First-principles data

Ti7Cr6 (R-3m), (10-11) surface plane, 12.3 Å film | r2SCAN | surface energy 2.55 J m-2
ordered Cd0.8Zn0.2S0.2Te0.8 (R3m), (11-20) surface plane, 6.6 Å film | PBEsol | surface energy 0.29 J m-2
BiNbO4 (I4_1/a), (101) surface plane, 9.6 Å film | r2SCAN+rVV10 | surface energy 0.69 J m-2
La4In3 (R-3), (10-10) surface plane, 8.4 Å film | HSEsol (remark: doubtful: it includes the strain energy of another functional's geometry) | surface energy 0.89 J m-2
Sc4FeAl3 (P4/mmm), (110) surface, 4.5 Å film | r2SCAN (remark: doubtful: it includes the strain energy of another functional's geometry) | surface energy 1.41 J m-2
Rh2Sn3 (P6_3/mmc), (11-20) surface plane, 8.3 Å film | r2SCAN | surface energy 1.15 J m-2
NbRhAl2 (P4/mmm), (110) surface, 6.2 Å film | HSE06 (remark: doubtful: it includes the strain energy of another functional's geometry) | surface energy 2.13 J m-2
NaO (Immm), (010) surface plane, 14.5 Å film | PBEsol | surface energy 0.50 J m-2